- C36 TiCo2, +2% uniaxial strain along [0001]: DFT-PBEsol avg. transverse strain ε_T -0.486 %
- BaHg2As2 (space group I4/mmm), -1.2% uniaxial strain along [110]: DFT-PBEsol avg. transverse strain ε_T 0.377 %
- gamma-InSe (space group R3m), +0.75% uniaxial strain along [11-20]: PBE+D3(BJ) avg. transverse strain ε_T -0.211 %
- Al4TeSeS2 (space group P3m1), +0.75% uniaxial strain along [1-100]: PBE+D3(BJ) avg. transverse strain ε_T -0.168 %
- YInN2 (space group P4/nmm), +1.6% uniaxial strain along [110]: DFT-PBE avg. transverse strain ε_T -0.384 %
- ZrMoC2 (space group P4/mmm), +1.5% uniaxial strain along [001]: DFT-PBEsol avg. transverse strain ε_T -0.242 %
- SrBiFeMnO6 (space group R3), -3% uniaxial strain along [0001]: DFT-PBE avg. transverse strain ε_T 0.678 %
- SrAu5 (space group P6/mmm), -1.5% uniaxial strain along [0001]: DFT-PBE avg. transverse strain ε_T 0.689 %
- rhombohedral CrCl3, -0.75% uniaxial strain along [11-20]: r2SCAN+rVV10 avg. transverse strain ε_T 0.161 %
- Pb2TiNbO6 (space group P4/mmm), -1.5% uniaxial strain along [110]: DFT-PBEsol avg. transverse strain ε_T 0.549 %
- Cs2AgSbI6 (space group P4/mmm), -0.75% uniaxial strain along [110]: DFT-PBE avg. transverse strain ε_T 0.284 %
- tetragonal Ruddlesden-Popper Sr3Hf2O7, +1.2% uniaxial strain along [110]: DFT-PBE avg. transverse strain ε_T -0.324 %